Computed values

## a-HfO2 surface covered with fluorine at 6.7 atoms/nm², reaction F* + Hf(NEtMe)4 → NEtMe* + HfF(NEtMe)3 (Hf(NEtMe)4 = tetrakis(ethylmethylamido)hafnium), 10 Pa gas pressure, 1.19 nm² cell
transition-state theory on HSE06-D3(BJ)//r2SCAN+rVV10 results
remark: r2SCAN+rVV10 missed its lab check on sticking probabilities; a higher saddle may lie on the way; crowded by its periodic images; one patch of a glass that a learned potential made; the product can fall back, so it assumes a further step that takes 1 s; the slab has a lower form
log₁₀ of the net reaction rate per surface site (s⁻¹) at 150 °C, side reactions ignored: -5.0
log₁₀ of the net reaction rate per surface site (s⁻¹) at 250 °C, side reactions ignored: -1.1
log₁₀ of the net reaction rate per surface site (s⁻¹) at 350 °C, side reactions ignored: 2.6
log₁₀ of the net reaction rate per surface site (s⁻¹) at 450 °C, side reactions ignored: 3.9

## bare TiN(100), Mo(CO)6 adsorbed on a full inhibitor layer of butyltrihydroxysilane (bound by Si(nBu)(OH)3 → SiC4H11O3* + ½ H2; 5.6 per nm²), less one molecule per cell,, 1.78 nm² cell
transition-state theory on r2SCAN+rVV10 results
remark: not checked against measurements; its electronic state is in doubt; with estimated vibrations
molecular desorption activation energy from the local Arrhenius slope at 250 °C: 0.51 eV
log10 of the prefactor of molecular desorption in s⁻¹ at 250 °C: 16.4
log10 of the first-order rate constant for molecular desorption in s⁻¹ at 150 °C: 10.3
log10 of the first-order rate constant for molecular desorption in s⁻¹ at 250 °C: 11.5
log10 of the first-order rate constant for molecular desorption in s⁻¹ at 350 °C: 12.2

## amorphous SiO2 with 4.1 OH per nm², reaction O-H* + HfCl4 → O-HfCl3* + HCl at a full inhibitor layer of (tert-butyl)(dimethylamino)dimethylsilane (bound by SiMe2(tBu)(NMe2) + H* → SiC6H15* + C2H7N; 2.1 per nm²), 1.45 nm² cell, gas at 10 Pa
transition-state theory on optB88-vdW//r2SCAN+rVV10 results
remark: not checked against measurements; one patch of a glass that a learned potential made; the slab has a lower form; with estimated vibrations
activation energy for reaction out of the adsorbed state from the Arrhenius equation at 250 °C: 0.79 eV
lg(k/s⁻¹) for the reaction starting from the adsorbed state, 250 °C: 5.5
log10 of the rate constant of the reverse reaction in s⁻¹ at 250 °C: 11.3
base-10 logarithm of the reactive sticking coefficient, 250 °C: -3.8

## bare W(110) slab, reaction WF6 → WF5* + F*, surface cell area 1.13 nm²
optB88-vdW//r2SCAN+rVV10 results
remark: r2SCAN+rVV10 missed its lab check on barriers
ΔE‡ relative to the separated reactants: -1.65 eV

## Ru(0001), with a quarter layer of O in hcp hollows (2×2), reaction Ru(EtCp)2 → C14H17Ru* + H* (by C-H scission, with the H going to the surface's O; Ru(EtCp)2 = bis(ethylcyclopentadienyl)ruthenium) at a full inhibitor layer of butanethiol (bound by BuSH → C4H9S* + ½ H2; 5.7 per nm²), 1.76 nm² cell, gas at 10 Pa
transition-state theory on rev-vdW-DF2//r2SCAN+rVV10 results
remark: not checked against measurements; from a constrained structure, not a true saddle; the final products' energy is unknown; the inhibitors move aside, over an unknown barrier; with estimated vibrations
log₁₀ of the net reaction rate per surface site (s⁻¹) at 150 °C, side reactions ignored: -56.0
log₁₀ of the net reaction rate per surface site (s⁻¹) at 250 °C, side reactions ignored: -45.5
log₁₀ of the net reaction rate per surface site (s⁻¹) at 350 °C, side reactions ignored: -38.3